Calculated properties

CaMgTl2BrCl5 (P1, no. 1) | DFT (r2SCAN) | bulk elastic modulus 32 GPa
HfTi2FeOs2Al6 (Imm2, no. 44) | DFT (r2SCAN) | mean Fe–neighbor distance (14 nearest neighbors) 2.830 Å
ZrTe (P-6m2), +0.8% biaxial strain in the (10-10) plane | PET-OMat-S (machine-learned potential) (remark: without LO-TO splitting) | highest Γ-point phonon frequency 202 cm^-1
niobium tungsten ruthenium carbide Nb2W2RuC5 (P3m1, no. 156) | PBEsol+DMFT | maximum long-time d-shell magnetic moment in the paramagnetic phase 0.098 Bohr magnetons | max. instantaneous d moment 1.657 Bohr magnetons | quasiparticle mass enhancement factor m*/mb 1.088